Simulation summary

- 4H-SiC in P63mc, interstitial C, 4H polytype, charge +2, on the C site with 4 Si at 1.89 Å: r2SCAN (remark: such values missed their lab check) initial-state C 1s binding-energy shift from the perfect crystal (one atom 0.0 Å from the defect's centre) 3.00 eV, initial-state C 1s binding-energy shift from the perfect crystal (one atom 1.3 Å from the defect's centre) 2.93 eV, initial-state C 1s binding-energy shift from the perfect crystal (mean over 4 atoms 2.7 Å from the defect's centre) 0.91 eV, initial-state C 1s binding-energy shift from the perfect crystal (mean over 3 atoms 3.1 Å from the defect's centre) 1.00 eV, initial-state C 1s binding-energy shift from the perfect crystal (one atom 3.2 Å from the defect's centre) 1.01 eV